First-principles data

Calculations on Pb substituting for Ag in AgInSn2 [P4/mmm] (1 in 9) with r2SCAN yield a DOS within ~0.4 eV of E_F of 0.397 states/eV per atom.
With PBEsol, we obtain for FeCo₄Al₅ [P4/mmm] a DOS within ~0.4 eV of E_F of 0.567 states/eV per atom, a DOS spin polarization near E_F of -15.59 % and a largest on-site spin moment of 0.389 μ_B.
With r2SCAN+SOC, we obtain for a neutral Zn vacancy in Cu2ZnAlSe4 [I-42m] (32-atom cell) a DOS within ~0.4 eV of E_F of 0.577 states/eV per atom.
With r2SCAN, we obtain for a Sn_Ta center (site 3 of 4) in Ta₄Nb₂VC₇ [R3m] (with 8.33% tin) a DOS within ~0.4 eV of E_F of 0.349 states/eV per atom.
Calculations on TaMoN [P4/nmm] with vdW-DF3-opt2 yield a DOS within ~0.4 eV of E_F of 0.281 states/eV per atom.
With OFR2, we obtain for a Ge_Sn center in α-SnO [P4/nmm] (1 out of 16) a DOS within ~0.4 eV of E_F of 0.048 states/eV per atom.
Calculations on a neutral P_Zn center in BaZn₃P₃ [Pm3̄n] (supercell size: 28 atoms) with r2SCAN+SOC yield a DOS within ~0.4 eV of E_F of 0.118 states/eV per atom.
Calculations on Y₂In₅Sn [Pbam] with WC yield a DOS within ~0.4 eV of E_F of 0.434 states/eV per atom.
Calculations on a neutral Ni vacancy (12-fold site) in Ni12P5 [P-1] (34-atom cell) with r2SCAN yield a DOS within ~0.4 eV of E_F of 0.529 states/eV per atom.
Calculations on a Cd_In center in In₄Ga₃AlSe₈ [P4̄2m] (1 out of 8) with HSE06 yield a DOS within ~0.4 eV of E_F of 0.089 states/eV per atom.
With vdW-DF-cx, we obtain for LaCoIr [Imma] a DOS within ~0.4 eV of E_F of 1.242 states/eV per atom and a highest Gamma-point phonon wavenumber of the calculated cell of 230.7 cm-1.
Calculations on an Au_Pt center in Ru₄Pt [P6₃/mmc] (with 16.7% gold) with HSE06 yield a DOS within ~0.4 eV of E_F of 0.729 states/eV per atom.
Calculations on MgHfBi [Fmmm] with EV93 yield a DOS within ~0.4 eV of E_F of 0.464 states/eV per atom.
With PBEsol, we obtain for Sc₂BiTe [R3̄m] a DOS within ~0.4 eV of E_F of 0.558 states/eV per atom.
Calculations on a neutral Wᵢ center in Li₂WF₆ [P3̄1m] (supercell size: 27 atoms) with PBEsol (remark: doubtful: the average over energy may be far from the value at the Fermi level itself, and can even change the other way) yield a DOS within ~0.4 eV of E_F of 0.496 states/eV per atom.
Calculations on Ca₂RhPdN [P4/mmm] with vdW-DF3-opt2 yield a DOS within ~0.4 eV of E_F of 0.446 states/eV per atom.
Calculations on Mo₂C [P3̄1m] with vdW-DF3-opt2 yield a DOS within ~0.4 eV of E_F of 0.655 states/eV per atom.
Calculations on a Zn_Cu center (site 3 of 3) in Pt₆Cu₅Al [C2/m] (1 out of 15) with optB88-vdW yield a DOS within ~0.4 eV of E_F of 0.527 states/eV per atom.
Calculations on a S_Te center (site 2 of 2) in Pt₃Se₄Te₂ [R3] (1 out of 8) with LDA yield a DOS within ~0.4 eV of E_F of 0.326 states/eV per atom.
Calculations on an As_Si center (next to 2 Co and 2 Ni) in Co₃NiSi₈ [P4/mmm] (1 out of 32) with PBEsol yield a DOS within ~0.4 eV of E_F of 0.270 states/eV per atom.
With PBEsol, we obtain for RhCo4Ga5 [P4/mmm] a DOS within ~0.4 eV of E_F of 0.539 states/eV per atom, a DOS spin polarization near E_F of 7.47 % and a largest on-site spin moment of 0.217 μ_B.
With rev-vdW-DF2, we obtain for a P_N center (site 2 of 2) in Ta₅CN₄ [P6̄m2] (1 out of 16) a DOS within ~0.4 eV of E_F of 0.312 states/eV per atom.
Calculations on a neutral Pt-on-Se antisite (site 3 of 6) in TiPt4S4Se6 [P3m1] (45-atom cell) with HSE06+D3(BJ) yield a DOS within ~0.4 eV of E_F of 0.102 states/eV per atom.
With r2SCAN, we obtain for Pd5S2 [C2/c] a DOS within ~0.4 eV of E_F of 0.564 states/eV per atom.